Calculated properties

InGaZnO4 quenched into the amorphous state at 270 K ps⁻¹, O atom (bonded to 2 In and 2 Zn; 3.59 Å from the defect) at an O vacancy holding one H (charge -1; as H on metal; the missing O was bonded to 1 In, 1 Ga and 1 Zn; nearest metals Zn at 1.6 Å, In at 2.0 Å, Ga at 2.5 Å, Zn at 3.1 Å and Zn at 3.5 Å) by r²SCAN (remark: not checked against measurements; a learned potential made the glass; it may ionize in a larger cell; metals trap two of the electrons, and in HSE06 such forms are almost never as stable as charge +1; includes a lasting rearrangement of the glass; without the cell's charged background, about 0.2 eV higher per unit of positive charge; with the core hole its sign may differ) → initial-state contribution to the O 1s binding energy shift from the average over O atoms in the defect-free film -0.08 eV, initial-state chemical shift of the O 1s XPS binding energy from the same atom's defect-free value -0.01 eV